We ran r²SCAN+rVV10 on niobium thallium lead telluride (Nb₅TlPb₂Te₂) (P4/mmm) and found that its modulus of rigidity (G) is 18 GPa and its Young's modulus (Y) is 48 GPa.
When titanium vanadium oxide (TiV₂O₆) (C2/m) is calculated with r²SCAN+U, the modulus of rigidity (G) is 63 GPa and the Young's modulus (Y) is 170 GPa.
We ran r2SCAN on F₃Nb₂O₃ (R-3m) and found that its modulus of rigidity (G) is 66 GPa and its Young's modulus (Y) is 172 GPa.
We ran r²SCAN+U on dysprosium cobaltate (DyCoO₃) (Pnma) and found that its modulus of rigidity (G) is 112 GPa and its Young's modulus (Y) is 288 GPa.
When C₄GeSi₃ (Pmn2₁) is calculated with r2SCAN, the modulus of rigidity (G) is 191 GPa and the Young's modulus (Y) is 444 GPa.
We ran r²SCAN+U on MnVO3 (Cc) and found that its modulus of rigidity (G) is 79 GPa and its Young's modulus (Y) is 205 GPa.
We ran r²SCAN+D4 on GeO(SeO3) (Pnma) and found that its modulus of rigidity (G) is 53 GPa and its Young's modulus (Y) is 137 GPa.
When potassium nickel phosphide (K₂NiP₂) (Cmcm) is calculated with r²SCAN+rVV10, the modulus of rigidity (G) is 17 GPa and the Young's modulus (Y) is 43 GPa.
When HfTa₆Al intermetallic (Pm-3) is calculated with PBEsol, the modulus of rigidity (G) is 53 GPa and the Young's modulus (Y) is 144 GPa.
We ran r2SCAN on strontium nickel hydride (Sr₂NiH₆) (Cmce) and found that its modulus of rigidity (G) is 35 GPa and its Young's modulus (Y) is 83 GPa.
We ran r2SCAN on lithium nickel silicide (Li₂NiSi) (F-43m) and found that its modulus of rigidity (G) is 58 GPa and its Young's modulus (Y) is 144 GPa.
We ran r2SCAN on Se₂TeZn (I-43m) and found that its modulus of rigidity (G) is 6 GPa and its Young's modulus (Y) is 16 GPa.